Simulation summary

- Sr₂RhGa₆(101̄0) surface [P3̄m1, no. 164], 20.8 Å thick film: TM mean density of states in a window of roughly ±0.2 eV centred on EF 0.416 states/eV per atom